{"compound": "PbNaTeF", "space_group": "P4/nmm", "system": "under 6 GPa", "method": "r2SCAN meta-GGA", "lowest optical phonon frequency at Γ (imaginary shown as negative) [1/cm]": 46.83, "orientationally averaged electronic relative permittivity εr,∞": 7.206, "zero-frequency electronic refractive index (directional average)": 2.684}
{"compound": "IrAgCuAl", "space_group": "F-43m", "method": "HISS", "lowest optical phonon frequency at Γ (imaginary shown as negative) [1/cm]": 136.1}
{"compound": "InRhHf4", "space_group": "P4/mmm", "system": "biaxially strained by +1.2% in the (001) plane", "method": "GGA-PBEsol", "lowest optical phonon frequency at Γ (imaginary shown as negative) [1/cm]": 57.20}
{"compound": "B4AlSb3As2", "space_group": "Imm2", "system": "uniaxially strained by +0.75% along [001]", "method": "r2SCAN meta-GGA", "lowest optical phonon frequency at Γ (imaginary shown as negative) [1/cm]": 60.74}
{"compound": "rutile tantalum dioxide", "space_group": "P42/mnm", "method": "PET-OMat-S (machine-learned potential)", "lowest optical phonon frequency at Γ (imaginary shown as negative) [1/cm]": 78.37}
{"compound": "akimotoite (magnesium metasilicate)", "space_group": "R-3", "system": "+4.5% [11-20]/[0001] shear strain", "method": "GGA-PBEsol", "lowest optical phonon frequency at Γ (imaginary shown as negative) [1/cm]": 270.7}
{"compound": "MgS", "space_group": "P42/mnm", "system": "+1% biaxial strain in the (110) plane", "method": "r2SCAN meta-GGA", "lowest optical phonon frequency at Γ (imaginary shown as negative) [1/cm]": 62.27, "average κL at room temperature [W/mK]": 21.41, "lattice contribution to the thermal conductivity normal to the c axis at room temperature [W/mK]": 18.71, "κph ∥ c at room temperature [W/mK]": 26.82, "average lattice thermal conductivity of the isotopically pure crystal at room temperature [W/mK]": 22.19}
{"compound": "H3SBr", "space_group": "R3m", "system": "uniaxially strained by +3% along [1-100]", "method": "BEEF-vdW", "remark": "doubtful: it relaxed to a cell whose proportions differ from the given one's by over 8%", "lowest optical phonon frequency at Γ (imaginary shown as negative) [1/cm]": 86.41}
{"compound": "Au2SbTe", "space_group": "Amm2", "method": "MACE-MPA-0 (machine-learned potential)", "lowest optical phonon frequency at Γ (imaginary shown as negative) [1/cm]": 50.24}
{"compound": "Heusler MnCo2Sb", "system": "under 3 GPa", "method": "HSE06 hybrid DFT", "lowest optical phonon frequency at Γ (imaginary shown as negative) [1/cm]": 201.4}
{"compound": "Al2GaIn3Sb6", "space_group": "Pmm2", "method": "GGA-PBEsol", "lowest optical phonon frequency at Γ (imaginary shown as negative) [1/cm]": 35.04}
{"compound": "Ga2BP3", "space_group": "Cmc21", "system": "+0.75% uniaxial strain along [010]", "method": "GGA-PBEsol", "lowest optical phonon frequency at Γ (imaginary shown as negative) [1/cm]": 94.22, "orientationally averaged electronic relative permittivity εr,∞": 10.99, "zero-frequency electronic refractive index (directional average)": 3.316}
{"compound": "Ga3In2As3P2", "space_group": "R3m", "method": "PET-OMat-S (machine-learned potential)", "lowest optical phonon frequency at Γ (imaginary shown as negative) [1/cm]": 37.89}
{"compound": "V2YGe2", "space_group": "I4/mmm", "method": "GGA-PBEsol", "lowest optical phonon frequency at Γ (imaginary shown as negative) [1/cm]": 133.2, "basal-plane ρe-ph at room temperature [uOhm cm]": 17.00, "phonon-induced electrical resistivity in the c direction at room temperature [uOhm cm]": 39.01, "λ": 0.196, "electron mean free path at room temperature [nm]": 9.335}
{"compound": "Ga5PAs3Sb", "space_group": "R3m", "system": "uniaxially strained by +1.5% along [11-20]", "method": "PET-OMat-S (machine-learned potential)", "lowest optical phonon frequency at Γ (imaginary shown as negative) [1/cm]": 38.47}
{"compound": "PtTiZrS6", "space_group": "P3m1", "method": "HSE06+D3(BJ)", "lowest optical phonon frequency at Γ (imaginary shown as negative) [1/cm]": 35.49}
{"compound": "hafnium dioxide", "space_group": "Pmn21", "method": "r2SCAN meta-GGA", "lowest optical phonon frequency at Γ (imaginary shown as negative) [1/cm]": 117.1, "average κL at room temperature [W/mK]": 12.88, "average lattice thermal conductivity of the isotopically pure crystal at room temperature [W/mK]": 12.92, "lab value": "HfO2 (phase not stated): thermal conductivity = 1.67 W/(m K) (311 K)"}
{"compound": "RbKS", "space_group": "P63/mmc", "method": "DFT-LDA", "lowest optical phonon frequency at Γ (imaginary shown as negative) [1/cm]": 52.22}
{"compound": "Nb2BC", "space_group": "Amm2", "system": "in the V2BC lattice", "method": "GGA-PBEsol", "lowest optical phonon frequency at Γ (imaginary shown as negative) [1/cm]": 288.4}
{"compound": "tau-manganese aluminum", "system": "uniaxially strained by -0.5% along [100]", "method": "BEEF-vdW", "lowest optical phonon frequency at Γ (imaginary shown as negative) [1/cm]": 282.8}
{"compound": "Fe2LaSi", "space_group": "R-3m", "method": "GGA-PBEsol", "lowest optical phonon frequency at Γ (imaginary shown as negative) [1/cm]": 81.93}
{"compound": "CaHe2SnF6", "space_group": "Fm-3m", "method": "PET-MAD-S 1.6 (machine-learned potential)", "lowest optical phonon frequency at Γ (imaginary shown as negative) [1/cm]": 44.30}
{"compound": "NbZr4ScSi4", "space_group": "P4/m", "method": "PET-OMat-S (machine-learned potential)", "lowest optical phonon frequency at Γ (imaginary shown as negative) [1/cm]": 118.2}
{"compound": "RbScO2", "space_group": "P63/mmc", "method": "r2SCAN meta-GGA", "lowest optical phonon frequency at Γ (imaginary shown as negative) [1/cm]": 69.93, "orientationally averaged electronic relative permittivity εr,∞": 3.765, "zero-frequency electronic refractive index (directional average)": 1.940, "birefringence Δn (ne − no)": -0.120}